formula; symmetry; case; functional; remark; result
Ca5Au2O8; I4/mmm; -; MACE-MPA-0 (machine-learned potential); -; lowest optical phonon at the zone centre (negative if imaginary) -49.89 cm⁻¹
lanthanum disulphide; C2/m; -; DFT-PBEsol; -; "lowest optical phonon at the zone centre (negative if imaginary) 70.52 cm⁻¹; mean electronic relative permittivity 7.610; long-wavelength refractive index (mean over directions) 2.759"
ZrNi6Al; P4/mmm; -; DFT-PBEsol; -; "lowest optical phonon at the zone centre (negative if imaginary) 143.4 cm⁻¹; resistivity from phonons at 300 K (in the basal plane) 17.56 μΩ cm; resistivity from phonons at 300 K (along c) 21.01 μΩ cm; electron-phonon coupling constant λ 0.105; electrons' mean free path at 300 K 14.24 nm"
γ′-Ni3Al; Pm-3m; +1.2% biaxial strain in the (110) plane; SOGGA; -; lowest optical phonon at the zone centre (negative if imaginary) 211.9 cm⁻¹
La2BiSb; P4/mmm; -; PET-OMat-S (machine-learned potential); -; lowest optical phonon at the zone centre (negative if imaginary) 49.27 cm⁻¹
NbZr2C; Cmcm; (010) in-plane biaxial strain of +1%; hybrid DFT (HSE06); -; lowest optical phonon at the zone centre (negative if imaginary) 58.55 cm⁻¹
yttrium disilicide; I4/mmm; -; DFT (LDA); -; lowest optical phonon at the zone centre (negative if imaginary) 183.9 cm⁻¹
ordered Mg0.2Cd0.2Zn0.6S; R3m; +1% [1-100] uniaxial strain; DFT (r2SCAN); -; lowest optical phonon at the zone centre (negative if imaginary) 35.89 cm⁻¹
BeHgCdSe3; Imm2; -; DFT (r2SCAN); -; lowest optical phonon at the zone centre (negative if imaginary) 21.31 cm⁻¹
CuGa2AsSe2; I-4m2; -; DFT-PBEsol; -; "lowest optical phonon at the zone centre (negative if imaginary) 58.10 cm⁻¹; mean lattice thermal conductivity at 300 K 11.07 W/(m K); lattice thermal conductivity across the c axis at 300 K 12.37 W/(m K); mean lattice thermal conductivity at 300 K with a single isotope of each element 11.24 W/(m K)"
CaMn2P2; P-3m1; -; hybrid DFT (HSE06); doubtful: it relaxed to a cell whose proportions differ from the given one's by over 8%; lowest optical phonon at the zone centre (negative if imaginary) 125.0 cm⁻¹
HfSnS4; P3m1; +4.5% [1-100] uniaxial strain; HSE06+D3; -; lowest optical phonon at the zone centre (negative if imaginary) 17.18 cm⁻¹
MgLaCu2Zn2; P-3m1; -; hybrid DFT (HSE06); -; lowest optical phonon at the zone centre (negative if imaginary) 79.48 cm⁻¹
ordered GaP0.4As0.4Sb0.2; R3m; using the In5P2As2Sb cell parameters; DFT-PBEsol; -; lowest optical phonon at the zone centre (negative if imaginary) 40.38 cm⁻¹
MgTaI4; R-3m; -; r2SCAN+D3(BJ); -; lowest optical phonon at the zone centre (negative if imaginary) 17.42 cm⁻¹
CuTl3P2Te2; P-4m2; -; DFT (r2SCAN); -; "lowest optical phonon at the zone centre (negative if imaginary) 31.86 cm⁻¹; mean lattice thermal conductivity at 300 K 5.990 W/(m K); lattice thermal conductivity across the c axis at 300 K 6.681 W/(m K); lattice thermal conductivity along the c axis at 300 K 4.606 W/(m K); mean lattice thermal conductivity at 300 K with a single isotope of each element 6.037 W/(m K)"
Sc2SbTe; R-3m; using the Sc2SbSe cell parameters; SOGGA; -; lowest optical phonon at the zone centre (negative if imaginary) 147.0 cm⁻¹
Mg2C3; C2/m; -1.5% biaxial strain in the (100) plane; PET-MAD-S 1.6 (machine-learned potential); -; lowest optical phonon at the zone centre (negative if imaginary) 231.8 cm⁻¹
CaNi2Al; R-3m; -; PET-OMat-S (machine-learned potential); -; lowest optical phonon at the zone centre (negative if imaginary) 113.0 cm⁻¹
CdPb3Se3Te; R3m; -; PET-MAD-S 1.6 (machine-learned potential); -; lowest optical phonon at the zone centre (negative if imaginary) 33.73 cm⁻¹
TaNiGa; F-43m; +2% biaxial strain in the (001) plane; DFT-PBEsol; -; lowest optical phonon at the zone centre (negative if imaginary) 186.3 cm⁻¹
L12 VPd3; -; (111) in-plane biaxial strain of +0.8%; hybrid DFT (HSE06); not the ground state; lowest optical phonon at the zone centre (negative if imaginary) 118.7 cm⁻¹
CdI2-type hafnium(IV) selenide; -; -0.8% [1-100] uniaxial strain; PET-MAD-S 1.6+D3(BJ) (machine-learned potential); -; lowest optical phonon at the zone centre (negative if imaginary) 111.6 cm⁻¹
CdGaAsS; R3m; -; DFT-PBEsol; -; lowest optical phonon at the zone centre (negative if imaginary) 49.81 cm⁻¹